Simulation summary

DFT (LDA) predicts that a neutral In-on-Ge antisite in a sheet of GeIn2Te4 (28-atom cell) has a work function of 5.23 eV.